compound	system	functional	remark	result
amorphous phase of In-Ga-Zn-O with 1:1:2 cation stoichiometry	O atom (bonded to 1 Ga and 2 Zn; 2.75 Å from the defect) at an O vacancy (charge +2; the missing O was bonded to 1 In and 3 Zn; nearest metals In at 2.1 Å, Zn at 2.3 Å, Zn at 2.5 Å, Zn at 2.8 Å and Ga at 3.4 Å)	HSE06 on r2SCAN geometries	such values missed their lab check; a learned potential made the glass	¹⁷O quadrupolar coupling constant C_Q 5.15 MHz
polar orthorhombic (Pca21) Hf0.5Zr0.5O2 with Al on 6.25% of the cation sites, Si on 3.12% of the cation sites and compensating vacancies on 1.56% of the O sites	stress-free, one quasi-random Zr15Hf14Al2SiO63 cell	r2SCAN+rVV10	not checked against measurements; the polar phase is strongly distorted	ε_∞ (mean) 4.75
O(Hf)2 dangling-bond defect near the a-HfO₂/ML-WS₂ interface	1.2 Å into the amorphous HfO2 from interface 1, Fermi level at the VBM of monolayer WS2, against H2 molecules	HSE06+D3(BJ)	one site in one model; not checked against measurements	E_form(q = 0) with respect to the H-passivated site 2.88 eV; E_form(q = -1) with respect to the H-passivated site 2.88 eV
the Al vacancy on Al/Rh-terminated CsCl-type RhAl(211)	ideal cut	RPBE + transition-state theory with r2SCAN vibrations	the same calculation in r2SCAN missed its lab check on pure metals' adatoms; this ideal face wouldn't be stable in equilibrium	log₁₀(D_⊥ / cm² s⁻¹) of the defect at 300 °C, perpendicular to [011̄] -23.9; decimal logarithm of the thickness-weighted surface mass diffusivity δD in cm³/s at 100 °C, across [011̄], in the stoichiometric crystal -57.8; decimal logarithm of the thickness-weighted surface mass diffusivity δD in cm³/s at 300 °C, across [011̄], in the stoichiometric crystal -40.3; decimal logarithm of the thickness-weighted surface mass diffusivity δD in cm³/s at 400 °C, across [011̄], in the stoichiometric crystal -35.5
amorphous phase of In-Ga-Zn-O with 4:2:3 cation stoichiometry	O atom (bonded to 2 In and 1 Ga at 1.87 to 2.07 Å), defect-free, quenched sample 6	LAK on r2SCAN geometries	such values missed their lab check; a learned potential made the glass	¹⁷O quadrupolar coupling constant C_Q 5.51 MHz
amorphous phase of In-Ga-Zn-O with 2:1:1 cation stoichiometry	O atom (of a hydroxyl; neighbours Zn at 2.00 Å (which has 5 O), In at 2.18 Å (6 O), In at 2.25 Å (6 O); H at 1.007 Å; 1.01 Å from the defect) at interstitial H (charge +1; as a hydroxyl; nearest metals Ga at 2.4 Å, In at 2.5 Å, Zn at 2.6 Å, In at 2.6 Å and Zn at 3.0 Å)	HSE06 on r2SCAN geometries	such values missed their lab check; a learned potential made the glass	¹⁷O quadrupolar coupling constant C_Q -3.90 MHz; η (EFG) 0.39
a-GaZnO (Ga:Zn = 5:1)	Zn atom (neighbours O at 1.91, 2.00 and 2.08 Å; nearest metal Ga at 2.77 Å; 3.38 Å from the defect) at an O vacancy holding one H (charge 0; as H on metal; the missing O was bonded to 3 Ga; nearest metals Ga at 1.8 Å, Ga at 1.9 Å, Ga at 2.8 Å, Ga at 2.9 Å and Zn at 3.4 Å)	HSE06 on r2SCAN geometries	a learned potential made the glass; the structure isn't a minimum in HSE06; this form is never the stable one in HSE06	local s spin magnetization inside the PAW sphere 0.062 electrons; p-orbital spin population in the atom's PAW sphere 0.051 electrons; on-site d spin population (PAW sphere) 0.005 electrons
hydrogenated amorphous silicon nitride (SiN:H) with 20% H (modelled as Si44N62H26)	reaction Si-N + H2 → Si-H + H-N of one molecule with one Si-N bond, mean over 3 typical bonds	rev-vdW-DF2 on r2SCAN+rVV10 geometries	barely checked against measurements; the glass is a bond-switching model; probably about 0.2 eV too low, to judge by coupled cluster on molecules; at some sites the attacked bond doesn't fully break	E(TS) − E(free molecule) − E(empty glass) 2.52 eV; ΔE‡ relative to the molecule's lowest minimum beside the bond 2.29 eV
amorphous phase of In-Ga-Zn-O with 5:1:3 cation stoichiometry	In atom (bonded to 6 O; to 5 O without the defect; 3.76 Å from the defect) at an O vacancy (charge 0; the missing O was bonded to 2 In and 1 Zn; nearest metals In at 1.4 Å, In at 2.1 Å, Zn at 2.2 Å, In at 3.2 Å and Zn at 3.3 Å)	DFT (r2SCAN)	not checked against measurements; a learned potential made the glass; with the core hole its sign may differ	initial-state chemical shift of the In 1s binding energy from its mean in the defect-free film -0.06 eV; defect-induced initial-state shift in the In 1s binding energy of the same atom -0.12 eV
InGaZnO₄ (amorphous)	In atom (bonded to 5 O at 2.02 to 2.63 Å), defect-free, quenched sample 7	DFT (r2SCAN)	such values missed their lab check, which had only other elements; a learned potential made the glass; the sign means little, as η is near 1	¹¹⁵In quadrupole coupling C_Q (eQV_zz/h) 44 MHz; η (EFG) 0.97
surface-fluorinated wurtzite ZnO(101̄0), θ(F) = 11.9 nm⁻²	ligand transfer F* + SOCl2 → Cl* + SOFCl, which hands Cl to a top Zn atom (originally bonded to 4 F and 1 O), 1.34 nm² cell	r2SCAN+rVV10	the surface is metastable, as it has a lower form	TS Bader partial charge on the reacting F atom -0.68 e; TS Bader partial charge on the reacting S atom 1.93 e; TS Bader partial charge on the reacting Cl atom -0.59 e
thermal ALD of iridium on Ir(111) from cyclopentadienylbis(ethylene)iridium(I) with consecutive O₂ and H₂ pulses	doses: 10 Pa for 2 s then 100 Pa for 10 s then 100 Pa for 10 s, with 5 s purges	a mean-field microkinetic model on r2SCAN+rVV10//rev-vdW-DF2 (worse than guessing on published processes)	this model missed its lab check; the model has no sink for the precursor's carbon, so any that stays limits growth; no sign that the precursor is stable	maximum ALD window temperature in a 50–400 °C scan 400 °C
sapphire (Al₂O₃)	O-site C, charge -1, spin 1/2, about C2 symmetry, nucleus: O with 4 Al at 1.84 to 1.99 Å, 2.79 Å from the atom with the most spin, mean of 2 alike	DD-PBE0 on HSE06 geometries	-	isotropic hyperfine interaction with the oxygen-17 nucleus -3.61 MHz; A_dip(¹⁷O) (A∥ = A_iso + 2A_dip) -1.75 MHz; ¹⁷O quadrupole coupling constant 2.98 MHz; local spin population from Voronoi analysis 0.010 electrons
α-cristobalite SiO2(101) with 4.9 Si-CH3 per nm²	band of the rock of CH3 bonded to Si (mixed with the motion of the slab's own bonds; 16 modes per cell), 1.6 nm² cell	DFT-PBEsol	not checked against measurements; less sure, as it couples to atoms that were held	integrated IR absorption intensity per cell, polarised along the surface normal 220 km/mol
aqueous-phase scission of the gallium–arsenic bond in GaCl₂(H₂O)-AsH₂ (a molecular model for GaAs) by HBr	3 further explicit waters, etchant at 1 mol/L, its parts already together, a path on which the metal first binds the new group	ωB97M-V/C-PCM//B3LYP-D4	this method missed its lab check; includes the metal's uptake of water; the metal may hold too few waters	ΔG of the reactant complex vs. separated reactants (25 °C) 10.4 kJ/mol; free energy of activation for step 1 (hydrogen transfer) relative to the separate reactants at 25 °C 56.3 kJ/mol; Gibbs energy of the first intermediate relative to the separated reactants (with the bond whole and no new group other than water on the metal, 25 °C) 38.9 kJ/mol; free energy of the second transition state (formation of the Ga–Br bond) relative to the isolated reactants at 25 °C 34.0 kJ/mol; ΔG of the second intermediate vs. separated reactants (bond intact, new ligand other than H2O on the metal, 25 °C) 29.7 kJ/mol; Gibbs free energy of the product complex relative to the separated reactants at 25 °C -25.3 kJ/mol
GaN	Ga-site Ru, in its lowest form at each charge	DD-r2SCAN	not checked against measurements	(+1/0) CTL above the VBM 2.61 eV; pressure coefficient of the energy separation from the VBM up to the (+1/0) level 5 meV/GPa; pressure dependence of the (+1/0) level depth below E_C, d(E_C − E_T)/dP 33 meV/GPa